DFT results

| Formula | Space group | System | Theory | Remark | Result |
|---|---|---|---|---|---|
| isolated neutral Rh–In atom pair | - | lowest electronic state found, classical scattering by the repulsive part of the potential, In striking Rh at rest, by laboratory energy | scalar-relativistic r2SCAN | not checked against measurements | nuclear stopping cross section (at 212 eV) 551 eV Å²; nuclear stopping cross section (at 635 eV) 1060 eV Å²; nuclear stopping cross section (at 2116 eV) 1990 eV Å²; nuclear stopping cross section (at 6347 eV) 3290 eV Å² |
| gas-phase dissociative ionization e⁻ + 4-MeC6H4NH2 → C7H7⁺ (SMILES Cc1cc[c]cc1) + NH2 + 2 e⁻ | - | parent molecule: 4-methylaniline | PBE0-D3(BJ)//ωB97X-D3(BJ) | - | thermochemical threshold energy at 0 K 12.52 eV |
| amorphous In-Ga-Zn-O (In:Ga:Zn = 4:2:3) | - | Zn atom (neighbours O at 1.90, 1.90 and 2.07 Å; nearest metal In at 2.89 Å; 2.14 Å from the defect) at an O vacancy (charge +1; the missing O was bonded to 1 In, 1 Ga and 1 Zn; nearest metals In at 1.5 Å, Zn at 2.1 Å, Zn at 2.8 Å, Ga at 3.2 Å and Ga at 3.4 Å) | HSE06 on r2SCAN geometries | a learned potential made the glass; this form is never the stable one in HSE06 | net s spin on the atom (in its PAW sphere) 0.013 electrons; net p spin on the atom (in its PAW sphere) 0.020 electrons; net d spin on the atom (in its PAW sphere) 0.009 electrons |
| SiH3 adsorbed on Ni/Si-terminated NiSi(111) precovered with 1.3 (Cp) per nm² | - | 1.54 nm² cell | rev-vdW-DF2 | - | net Bader charge on the adsorbate -0.06 e; work function change on adsorption 0.10 eV; highest harmonic wavenumber of the adsorbate 2134 cm-1 |
| Ga substituting for Zn at the 180° domain wall on (21-30) in wurtzite ZnO | - | an IDB* with a kink every 2½ cells, whose step moves those kinks, charge +1, one defect per 89 Å² of wall | LDA on r2SCAN+rVV10 geometries | not checked against measurements; uncorrected for its images' field, which can attract the wall | barrier for the wall to step through the defect (easier direction) 0.547 eV; barrier for the wall to step through the defect (harder direction) 0.547 eV; highest overall climb for the wall to pass the defect (easier direction) 0.607 eV; highest overall climb for the wall to pass the defect (harder direction) 0.616 eV |
| SnP | I4mm | - | RPBE + Boltzmann transport | the same calculation in r2SCAN missed its lab check | electron mean free path at 295 K, as ρλ over the phonon-limited resistivity (along a) 12.1 nm; electron mean free path at 295 K, as ρλ over the phonon-limited resistivity (along c) 12.0 nm; current-weighted electron mean free path at 295 K (along a) 12.5 nm; current-weighted electron mean free path at 295 K (along c) 11.4 nm |
| antiparallel SnSe2 homobilayer with the stacking sequence AbC CbA | - | under a vertical pressure of 2 GPa, sites lettered from the bottom, anions in capitals | rev-vdW-DF2 | not checked against measurements; sensitive to the choice of valence shells | energy (enthalpy) relative to AbC AcB stacking 248.52 meV per unit cell; interlayer spacing between the facing atomic planes 3.497 Å |
| F-terminated α-Al2O3(0001) (15.3 F/nm²) | - | reaction Al(acac)2* + F* → Al vacancy + AlF(acac)2(g) at a top Al atom (originally bonded to 3 O and 3 F), 1.37 nm² cell | rev-vdW-DF2//r2SCAN+rVV10 | not checked against measurements; a state may be metastable | desorption energy of the etch product 1.76 eV |
| AlCl2I adsorbed on Al-terminated γ-TiAl(110) | - | - | detailed balance with unit sticking on RPBE//rev-vdW-DF2 | the same calculation in rev-vdW-DF2 missed its lab check on binding energies; some starts fell apart, so it may be short-lived | log10 of the desorption rate constant in s⁻¹ (200 °C) 4.8; log10 of the desorption rate constant in s⁻¹ (300 °C) 6.9; log10 of the desorption rate constant in s⁻¹ (400 °C) 8.4 |
| amorphous In-Ga-Zn-O (In:Ga:Zn = 2:1:1) | - | O atom (bonded to 2 In and 2 Ga; 3.13 Å from the defect) at an O vacancy (charge +2; the missing O was bonded to 2 In, 1 Ga and 1 Zn; nearest metals In at 2.1 Å, Zn at 2.4 Å, Ga at 2.4 Å, In at 2.7 Å and In at 3.5 Å) | DFT (r2SCAN) | such values missed their lab check; a learned potential made the glass; the structure isn't a minimum in HSE06 | quadrupole coupling C_Q of ¹⁷O 3.40 MHz; field-gradient asymmetry η 0.55 |
| amorphous Ga-Zn oxide (Ga:Zn = 1:1) | - | O atom (bonded to 1 Ga and 2 Zn; 2.82 Å from the defect) at interstitial H (charge -1; as H on metal; nearest metals Zn at 1.6 Å, Ga at 2.6 Å, Zn at 2.6 Å, Zn at 3.0 Å and Ga at 3.1 Å) | DFT (r2SCAN) | not checked against measurements; a learned potential made the glass; usually not the lowest form at this charge; without the cell's charged background, about 0.2 eV higher per unit of positive charge; with the core hole its sign may differ | initial-state O 1s binding-energy shift (relative to its element's mean in the defect-free film) -0.55 eV; initial-state O 1s binding-energy shift (relative to the same atom without the defect) -0.33 eV |
| the reaction SiBr2I* → SiBrI* + Br* on Si-terminated HfSi(210) (axes b < c < a) | - | - | RPBE//rev-vdW-DF2 | - | activation barrier from the adsorbed reactant 0.08 eV |
| amorphous In-Ga-Zn-O (In:Ga:Zn = 1:1:4) | - | Ga atom (bonded to 4 O; 3.22 Å from the defect) at an O vacancy (charge +2; the missing O was bonded to 2 Ga and 1 Zn; nearest metals Zn at 2.6 Å, Ga at 3.0 Å, Zn at 3.1 Å, Ga at 3.1 Å and In at 3.1 Å) | LAK on r2SCAN geometries | such values missed their lab check; a learned potential made the glass; includes a lasting rearrangement of the glass; the sign means little, as η is near 1 | quadrupole coupling C_Q of ⁷¹Ga -10.5 MHz |
| gaseous RhBr3 | - | name: rhodium tribromide | r2SCAN-D4//ωB97X-D3(BJ) | a ground state's spin is unsure | electronic energy of the triplet relative to the singlet -0.19 eV; electronic energy of the quintet relative to the singlet -0.06 eV |
| bare Ru(0001) | - | full inhibitor layer of acetylacetone (enol) (bound by Hacac → C5H7O2* + ½ H2), 1.57 nm² cell, 2.5 molecules per nm² | rev-vdW-DF2//r2SCAN+rVV10 | r2SCAN+rVV10 missed its lab check on layers' densities and losses | mean reaction energy per molecule -1.54 eV; reaction energy of putting back the most weakly held molecule -0.87 eV |
| low-density amorphous InGaZnO4 (4.75 g/cm³) | - | O atom (bonded to 2 Ga and 1 Zn; 3.58 Å from the defect) at an O vacancy holding two H (charge 0; as two H on metals; the missing O was bonded to 2 In, 1 Ga and 1 Zn; nearest metals In at 2.0 Å, Ga at 2.3 Å, In at 2.5 Å, Zn at 2.5 Å and Zn at 3.4 Å) | LAK on r2SCAN geometries | such values missed their lab check; a learned potential made the glass | quadrupole coupling C_Q of ¹⁷O 5.04 MHz |